Simulation summary

r2SCAN+rVV10 gives monoclinic thallium cerium iodide Tl₃CeI₇ in Cm a mean Bader basin volume (Tl) of 33.2 Å³, a mean Bader basin volume (Ce) of 20.8 Å³ and a mean Bader basin volume (I) of 46.7 Å³.
r²SCAN gives tetragonal intermetallic Mg₂Pd₂In in P4/mbm a mean Bader basin volume (Mg) of 5.9 Å³, a mean Bader basin volume (Pd) of 26.9 Å³ and a mean Bader basin volume (In) of 23.5 Å³.
r²SCAN predicts that hexagonal titanium gallium antimonide Ti₁₀Ga₃Sb₃ in P-62m has a mean Bader basin volume (Ti) of 12.9 Å³, a mean Bader basin volume (Ga) of 22.7 Å³ and a mean Bader basin volume (Sb) of 27.8 Å³.
r²SCAN gives hexagonal intermetallic ZrPtGa in P-62m a mean Bader basin volume (Zr) of 13.6 Å³, a mean Bader basin volume (Pt) of 24.2 Å³ and a mean Bader basin volume (Ga) of 15.1 Å³.
r²SCAN predicts that Heusler InCu₂Dy has a mean Bader basin volume (Dy) of 15.9 Å³, a mean Bader basin volume (Cu) of 16.9 Å³ and a mean Bader basin volume (In) of 21.1 Å³.
r2SCAN+rVV10 gives C6H13Cl2NO2PtS in P-1 a mean Bader basin volume (N) of 8.2 Å³, a mean Bader basin volume (H) of 5.9 Å³, a mean Bader basin volume (Pt) of 21.7 Å³, a mean Bader basin volume (C) of 10.0 Å³, a mean Bader basin volume (O) of 14.8 Å³ and a mean Bader basin volume (S) of 10.2 Å³.
r2SCAN+U predicts that cubic VSrO₃ in Pm-3m has a mean Bader basin volume (Sr) of 14.9 Å³, a mean Bader basin volume (V) of 6.6 Å³ and a mean Bader basin volume (O) of 11.7 Å³.
r²SCAN predicts that rhombohedral potassium thallium rhodium fluoride K₂TlRh₃F₁₂ in R-3m has a mean Bader basin volume (K) of 22.9 Å³, a mean Bader basin volume (Tl) of 26.0 Å³, a mean Bader basin volume (Rh) of 12.1 Å³ and a mean Bader basin volume (F) of 14.7 Å³.
r²SCAN gives SrCa2Ga6 in P6/mmm a mean Bader basin volume (Sr) of 19.9 Å³, a mean Bader basin volume (Ca) of 15.7 Å³ and a mean Bader basin volume (Ga) of 27.3 Å³.
r²SCAN gives Cu2Th3S7 in P63 a mean Bader basin volume (Cu) of 12.6 Å³, a mean Bader basin volume (Th) of 20.2 Å³ and a mean Bader basin volume (S) of 23.7 Å³.
r2SCAN+U gives tetragonal lanthanum copper oxide La₂Cu₂O₅ in P4₂/m a mean Bader basin volume (La) of 17.6 Å³, a mean Bader basin volume (Cu) of 11.4 Å³ and a mean Bader basin volume (O) of 12.9 Å³.
r²SCAN predicts that tetragonal intermetallic V₂Ir₃Al in P4/mmm has a mean Bader basin volume (V) of 9.1 Å³, a mean Bader basin volume (Ir) of 19.9 Å³ and a mean Bader basin volume (Al) of 4.2 Å³.
r2SCAN+U gives triclinic FeTi₅P₆O₂₄ in P1 a mean Bader basin volume (Fe) of 9.6 Å³, a mean Bader basin volume (Ti) of 8.5 Å³, a mean Bader basin volume (P) of 2.8 Å³ and a mean Bader basin volume (O) of 15.3 Å³.
r²SCAN predicts that monoclinic intermetallic V₂GaAl₂ in C2/c has a mean Bader basin volume (V) of 13.2 Å³, a mean Bader basin volume (Ga) of 18.4 Å³ and a mean Bader basin volume (Al) of 14.3 Å³.
r2SCAN+U gives trigonal cesium rubidium neptunium fluoride CsRbNpF₆ in P-31c a mean Bader basin volume (Cs) of 38.1 Å³, a mean Bader basin volume (Rb) of 27.0 Å³, a mean Bader basin volume (Np) of 17.0 Å³ and a mean Bader basin volume (F) of 19.1 Å³.
r²SCAN predicts that monoclinic ordered RhSn₀.₇₅Ge₀.₂₅ in Pm has a mean Bader basin volume (Rh) of 18.6 Å³, a mean Bader basin volume (Sn) of 17.9 Å³ and a mean Bader basin volume (Ge) of 15.2 Å³.
r²SCAN predicts that hexagonal CuPtIrMg₃Y₃ in P-6 has a mean Bader basin volume (Y) of 16.5 Å³, a mean Bader basin volume (Mg) of 7.8 Å³, a mean Bader basin volume (Ir) of 38.8 Å³, a mean Bader basin volume (Pt) of 38.0 Å³ and a mean Bader basin volume (Cu) of 38.5 Å³.
r2SCAN+rVV10 predicts that monoclinic Rb₆I₂BrCl₃ in C2/m has a mean Bader basin volume (Rb) of 29.7 Å³, a mean Bader basin volume (I) of 60.3 Å³, a mean Bader basin volume (Br) of 50.1 Å³ and a mean Bader basin volume (Cl) of 41.3 Å³.
r²SCAN gives CaAu4Ge in Pmma a mean Bader basin volume (Ca) of 13.0 Å³, a mean Bader basin volume (Au) of 22.9 Å³ and a mean Bader basin volume (Ge) of 15.3 Å³.
r²SCAN predicts that orthorhombic gallium iridium selenide GaIrSe₃ in Pnma has a mean Bader basin volume (Ga) of 15.4 Å³, a mean Bader basin volume (Ir) of 17.9 Å³ and a mean Bader basin volume (Se) of 28.7 Å³.
r²SCAN predicts that cubic intermetallic ScCoGa₃ in Pm-3m has a mean Bader basin volume (Sc) of 10.8 Å³, a mean Bader basin volume (Co) of 14.1 Å³ and a mean Bader basin volume (Ga) of 16.7 Å³.
r2SCAN+U predicts that monoclinic nickel palladium oxide Ni₂Pd₃O₈ in C2/m has a mean Bader basin volume (Ni) of 9.8 Å³, a mean Bader basin volume (Pd) of 10.8 Å³ and a mean Bader basin volume (O) of 11.3 Å³.
r2SCAN+rVV10 gives monoclinic Rb₂PoS₃ in P2₁/c a mean Bader basin volume (Rb) of 29.1 Å³, a mean Bader basin volume (Po) of 30.6 Å³ and a mean Bader basin volume (S) of 38.6 Å³.
r²SCAN gives triclinic AmBiCaBaO₆ in P-1 a mean Bader basin volume (Ba) of 22.7 Å³, a mean Bader basin volume (Ca) of 13.5 Å³, a mean Bader basin volume (Bi) of 16.9 Å³, a mean Bader basin volume (Am) of 14.7 Å³ and a mean Bader basin volume (O) of 15.0 Å³.